the gas-phase reaction Zn(CH2Ph)Cl → ZnCl + CH2Ph was studied in PBE0-D3(BJ) (remark: the same calculation in ωB97M-V missed its lab check), where its bond dissociation enthalpy (BDE) at 298 K equals 242.6 kJ/mol and its entropy of reaction, ΔS_rxn (T = 298 K, P = 1 bar) equals 158 J/(mol K).

Within r2SCAN+rVV10, the etch step (*CH2)2(*O)SiF + H2O(g) → (*CH2)(*O)SiF(OH) + *CH3 (H2O breaking the Si-C back bond; CH2 in place of two of the site's O neighbours) on α-cristobalite SiO2(101) with 4.9 single silanols per nm² (1.63 nm² cell) is found to have a difference in zero-point energy between the transition state and the adsorbed state (TS minus adsorbed) of -0.12 eV, a zero-point energy correction to the transition-state energy, relative to the separated reactants of -0.01 eV, a zero-point correction to the adsorption energy before reaction of 0.11 eV and a zero-point vibrational energy correction to the reaction energy, separated reactants to product of 0.11 eV.